First-principles data

We ran r²SCAN on MnNiAl2 (P4/mmm) and found that its volume is 12.7 Å³ per atom.

We ran r2SCAN+rVV10 on CdZnTeS (R3m, no. 160) and found that its net magnetization is 0.00 Bohr magnetons per atom.

We ran r2SCAN+rVV10 on InSiS3 (I4/m, no. 87) and found that its D_calc is 3.03 g cm⁻³, its decomposition energy (negative if stable) is 86 meV per atom and its cohesive energy Ec is 3.99 eV per atom.

We ran r2SCAN+U on Ti2V4O9 (P-1, no. 2) and found that its calculated energy gap is 0.56 eV.